Computed values

We ran rev-vdW-DF2 on Ta(NtBu)(NEt2)3 adsorbed on bare NiSi(010), in the setting Pnma, whose b is the shortest axis (adsorbed as the whole molecule, 0.44 per square nanometre) (remark: the thin slab distorts; the surface is metastable, as it has a lower form) and found that its min. d(N–Si), adsorbate N to surface Si is 1.95 angstrom. When Si3Ge (P-4m2) with In on 6.25% of the Ge sites (7.5×10²⁰ cm⁻³) (ordered alloy, periodic array of neutral dopants, at the undoped r2SCAN lattice, no spin-orbit coupling) is calculated with r²SCAN (remark: the same calculation in HSE06 missed its lab check), the optical hole mass with EF shifted rigidly in the undoped host bands to give the same hole count is 0.344 mₑ and the unscreened ħω_p (undoped host, rigid bands, same hole concentration) is 1.74 eV. When the gas-phase reaction RuO4 + SiH(OSiH3)3 → RuO2(OSi(OSiH3)3)(OH) (second reactant: a molecular model of a hydride; surface modeled: silica) is calculated with transition-state theory with Eckart tunneling on PW6B95-D3(BJ)//ωB97X-D3(BJ) (remark: not checked against measurements), the log₁₀ of the rate coefficient in cm³ molecule⁻¹ s⁻¹ at 100 °C in the high-pressure limit is -18.0, the log₁₀ of the rate coefficient in cm³ molecule⁻¹ s⁻¹ at 200 °C in the high-pressure limit is -17.2, the log₁₀ of the rate coefficient in cm³ molecule⁻¹ s⁻¹ at 300 °C in the high-pressure limit is -16.6 and the log₁₀ of the rate coefficient in cm³ molecule⁻¹ s⁻¹ at 400 °C in the high-pressure limit is -16.2. We ran HSE06 + one-dimensional multiphonon theory on C_O in β-gallia (O site with 4 Ga ligands, mean bond length 2.01 Å, net spin moment 1 μB when the charge is -1 and 0 μB when it is -2, metastable geometry at charge -1) (remark: the host also self-traps holes; from an extrapolated curve; other routes probably dominate; such values missed their lab check badly, and real capture can be far faster) and found that its direct non-radiative multiphonon capture cross-section for holes at room temperature, defect initially in charge state -2 is 1.1e-24 cm², its direct non-radiative multiphonon capture cross-section for holes at 450 K, defect initially in charge state -2 is 2e-23 cm² and its direct multiphonon hole capture coefficient at room temperature for the defect in charge state -2 is 6.4e-18 cm³/s. We ran r2SCAN on HSE06 geometries on Vac_Zr in ordered Hf0.5Zr0.5O2 (space group Pc) (polar orthorhombic phase, Hf and Zr in alternate (001) planes, charge -1, spin 1/2, about C1 symmetry, nucleus: O with 2 Hf at 2.15 to 2.22 Å and 2 Zr at 2.16 to 2.32 Å, 2.48 Å from the atom with the most spin) (remark: the state is in doubt; in a test radical the isotropic part was over 25% off the all-electron value) and found that its isotropic ¹⁷O hyperfine constant A_iso is -2.91 MHz and its anisotropic ¹⁷O hyperfine coupling constant b (A∥ = a + 2b) is -4.90 MHz. When the reaction O-H* + HfCl4 → O-HfCl3* + HCl at a full inhibitor layer of butylamine (bound by BuNH2 + OH* → C4H10N* + H2O; 4.2 per nm²), less one molecule per cell, on amorphous HfO2 with 6.7 OH per nm² (1.19 nm² cell) is calculated with r2SCAN+rVV10 (remark: not checked against measurements; one patch of a glass that a learned potential made; the separated products may be too high), the reaction energy from the separated reactants to the separated products is -1.03 eV. When a Ta adatom on Cu(100) is calculated with transition-state theory on RPBE with r2SCAN+rVV10's prefactor (remark: the same calculation in r2SCAN+rVV10 missed its lab check on barriers; functionals disagree on its spin; the prefactor is assumed, and may be tenfold off), the rate per path of the adatom exchange mechanism with a surface-layer atom at 25 °C is 130000 s⁻¹, the rate per path of the adatom exchange mechanism with a surface-layer atom at 100 °C is 3.7e+06 s⁻¹, the rate per path of the adatom exchange mechanism with a surface-layer atom at 250 °C is 1.7e+08 s⁻¹ and the rate per path of the adatom exchange mechanism with a surface-layer atom at 400 °C is 1.4e+09 s⁻¹. We ran RPBE//rev-vdW-DF2 on Mo(CO)2(NO)/Mo(111) (remark: the same calculation in rev-vdW-DF2 missed its lab check) and found that its E_form (ref. Mo(s), CH4(g), H2O(g), NH3(g), H2(g)) is 4.29 eV. When gaseous NCO (name: the neutral radical of the isocyanato ligand) is calculated with binary-encounter-Bethe (BEB) theory on Hartree-Fock orbitals with an ωB97M-V threshold (remark: not checked against measurements), the Maxwell-averaged electron ionisation rate coefficient ⟨σv⟩ at Te = 2 eV is 2.1e-17 m³/s, the Maxwell-averaged electron ionisation rate coefficient ⟨σv⟩ at Te = 3 eV is 2.7e-16 m³/s, the Maxwell-averaged electron ionisation rate coefficient ⟨σv⟩ at Te = 5 eV is 2.6e-15 m³/s and the Maxwell-averaged electron ionisation rate coefficient ⟨σv⟩ at Te = 10 eV is 1.8e-14 m³/s. We ran r²SCAN on N on Ge's site next to interstitial H in diamond-cubic Ge (space group Fd-3m) (at the measured lattice, charge 0) (remark: such values missed their lab check; one k-point can split like atoms by about 0.3 eV) and found that its initial-state contribution to the Ge 2p XPS binding-energy shift from the pristine crystal, averaged over 3 atoms 2.2 Å from the defect centre is 0.72 eV, its initial-state ΔBE(Ge 2p) vs. defect-free crystal (single atom at r = 2.6 Å from defect center) is -0.82 eV, its initial-state ΔEB(Ge 2p) w.r.t. perfect crystal (avg. of 2 atoms at r = 3.9 Å from defect center, lower-valued of 2 site types at this r) is 0.00 eV, its initial-state Ge 2p core-level binding energy shift relative to the pristine crystal, averaged over 4 atoms at 3.9 Å from the defect center (higher value of 2 inequivalent site types at that distance) is 0.16 eV, its initial-state ΔBE(Ge 2p) vs. defect-free crystal (single atom at r = 4.0 Å from defect center) is 0.00 eV and its initial-state contribution to the Ge 2p XPS binding-energy shift from the pristine crystal, averaged over 3 atoms 4.1 Å from the defect centre is -0.25 eV. When gaseous Si(NH2)3 (name: triamidosilicon) is calculated with binary-encounter-Bethe (BEB) theory on Hartree-Fock orbitals with an ωB97M-V threshold (remark: not checked against measurements), the total EI cross section (8 eV) is 0.254 Å², the total EI cross section (10 eV) is 0.616 Å², the total EI cross section (12 eV) is 1.11 Å², the total EI cross section (15 eV) is 2.24 Å², the total EI cross section (20 eV) is 4.37 Å² and the total EI cross section (30 eV) is 7.64 Å². When vacancy-compensated Lu-doped Pca2₁ ZrO2, Lu on 6.25% of cation sites and vacancies on 1.56% of O sites ((111) film, biaxial strain ε = +2%, one quasi-random cation arrangement in a Zr30Lu2O63 cell) is calculated with r2SCAN+rVV10, the calculated density is 6.093 g/cm3 and the effective frequency of the polar phonons is 272 cm^-1. We ran r2SCAN+rVV10 on polar orthorhombic (Pca21) HfO2 with Ba on 9.38% of the cation sites and compensating vacancies on 4.69% of the O sites (stress-free, one quasi-random Hf29Ba3O61 cell, uniform polarization reversal through the tetragonal structure) (remark: this method missed its lab check; a more distorted form of the stress-free polar phase is lower; the tetragonal structure is no minimum here, so the path may pass by others; real films switch at far lower fields) and found that its ideal coercive field from the steepest point of the switching energy profile, forward is 34.9 MV/cm and its theoretical intrinsic coercivity from the steepest slope of the polarization-reversal path, backward is 18.2 MV/cm. When Vac_Si in zinc-blende Si0.5Ge0.5 (ordered alloy, lowest-energy configuration for each charge state) is calculated with HSE06 (remark: the spin is unsure; a charge isn't stable at this strain; not checked against measurements), the ε(+1/0) − E_VBM for the lowest-energy orientation under [110] uniaxial stress at -1% strain is -0.054 eV. When the reaction [C3H7O]* + HfCp(NMe2)3 → NMe2* + [C3H7O]Hf(C5H5)(NMe2)2 (HfCp(NMe2)3 = (cyclopentadienyl)tris(dimethylamido)hafnium) at a full inhibitor layer of isopropanol (bound by iPrOH → C3H7O* + ½ H2; 4.0 per nm²) on clean W(110) surface (1.48 nm² slab cell, gas phase at 10 Pa) is calculated with transition-state theory on r2SCAN+rVV10 (remark: not checked against measurements; a structure isn't fully relaxed; an inhibitor lifts off the surface, over an unknown barrier; an upper limit; from a constrained structure, not a true saddle; the true top may be higher; with estimated vibrations), the log10(ν / s⁻¹) of the reaction out of the adsorbed state at 250 °C is 8.2 and the log10 of the forward rate constant from the adsorbed state (s⁻¹) at 250 °C is -15.8. We ran r²SCAN on an O atom (bonded to 1 In, 1 Ga and 2 Zn; 3.48 Å from the defect) at interstitial H (charge +1; as a hydroxyl; nearest metals Ga at 2.4 Å, In at 2.5 Å, In at 2.7 Å, In at 2.9 Å and In at 3.0 Å) in amorphous InGaZnO4 (remark: not checked against measurements; a learned potential made the glass; without the cell's charged background, about 0.2 eV higher per unit of positive charge; with the core hole its sign may differ) and found that its ΔEB(O 1s, initial state) with respect to the pristine-film O average is 0.32 eV and its defect-induced initial-state shift in the O 1s binding energy of the same atom is 0.10 eV. We ran r2SCAN+rVV10 on rescaled rev-vdW-DF2 geometries on Cu substituting for one Pt atom at a depth of 1.0 Å in Si-terminated PtSi(011) (lattice parameters b < a < c) (remark: the same calculation in rev-vdW-DF2 missed its lab check on pure metals) and found that its ΔE_sub (Cu from Cu(s), Pt to Pt(s)) is 1.60 eV and its ΔE_seg (this site minus the equivalent site at 4.0 Å depth) is 0.04 eV. We ran r2SCAN+rVV10 on wurtzite Al0.67Sc0.33N with Y on 12.5% of the cation sites (stress-free, one quasi-random Al26Sc16Y6N48 cell) and found that its calculated density is 3.700 g/cm3, its effective frequency of polar phonons polarised perpendicular to c is 566 cm^-1 and its effective polar phonon frequency along the c axis is 434 cm^-1. We ran ωB97X-D3(BJ) on gaseous BMe2I⁺ (doublet, cation of: iododimethylborane) and found that its net Hirshfeld charge on the B atom is 0.24 e, its Hirshfeld charge q(CH3) of each methyl ligand is 0.09 e, its net Hirshfeld charge on the I atom is 0.59 e, its Hirshfeld ρs(B) is 0.02, its Hirshfeld spin population on each methyl ligand is 0.02 and its Hirshfeld ρs(I) is 0.94. We ran LAK on r2SCAN geometries on an O atom (bonded to 2 In and 2 Zn at 1.99 to 2.23 Å) (the higher in coupling of 2 such) in a-InGaZnO (In:Ga:Zn = 5:1:3) (pristine structure from quench run 4) (remark: such values missed their lab check; a learned potential made the glass) and found that its ¹⁷O QCC (C_Q) is 2.75 MHz. When the reaction Hf(NEtMe)4 → Hf(NEtMe)3* + NEtMe* (Hf(NEtMe)4 = tetrakis(ethylmethylamido)hafnium) on amorphous Al2O3 with 7.2 OH per nm² (2.22 nm² cell) is calculated with r2SCAN+rVV10 (remark: this method missed its lab check on barriers; one patch of a glass that a learned potential made; the slab has a lower form), the TS energy relative to separated reactants is -0.67 eV. When the gas-phase reaction Hf(CH3O)(MeCp)2(CH3) + SiH3NHSiH3 → Hf(N(SiH3)2)(CH3O)(MeCp)2 + CH4 (second reactant: a molecular model of an imide bridge; surface modeled: silicon nitride) is calculated with transition-state theory with Eckart tunneling on r2SCAN-D4//ωB97X-D3(BJ) (remark: not checked against measurements), the log₁₀ of the rate coefficient in cm³ molecule⁻¹ s⁻¹ at 100 °C in the high-pressure limit is -29.3, the log₁₀ of the rate coefficient in cm³ molecule⁻¹ s⁻¹ at 200 °C in the high-pressure limit is -27.0, the log₁₀ of the rate coefficient in cm³ molecule⁻¹ s⁻¹ at 300 °C in the high-pressure limit is -25.4 and the log₁₀ of the rate coefficient in cm³ molecule⁻¹ s⁻¹ at 400 °C in the high-pressure limit is -24.2. We ran r2SCAN+rVV10//rev-vdW-DF2 on cobalt diiodide (space group C2/m) (remark: not checked against measurements; open d shells are described poorly without a U) and found that its ΔfG at T = 200 °C, harmonic, referenced to Co(s) + I2(g) at p(I2) = 1 bar is -0.212 eV per atom, its ΔfG at T = 300 °C, harmonic, referenced to Co(s) + I2(g) at p(I2) = 1 bar is -0.162 eV per atom and its ΔfG at T = 400 °C, harmonic, referenced to Co(s) + I2(g) at p(I2) = 1 bar is -0.112 eV per atom. When a C atom (bonded to 2 H, C and Cu) of gaseous (hexafluoroacetylacetonato)(vinyltrimethylsilane)copper (Cu(hfac)(vtms)) (isolated molecule) is calculated with r2SCAN ΔSCF on r2SCAN+rVV10 geometries (remark: its lab check passed, but lacked some of these elements), the binding energy Eb of the carbon 1s level with respect to the vacuum level on a scale anchored to one measured peak is 290.66 eV, the C 1s core-level shift with respect to C bound to 4 H atoms in gaseous CH4 is -0.18 eV, the initial-state component of the C 1s binding energy shift with respect to C coordinated by 4 H atoms in gaseous CH4 is 1.47 eV and the C 1s final-state shift (screening part only) vs. C bonded to 4 H in CH4(g) is -1.65 eV.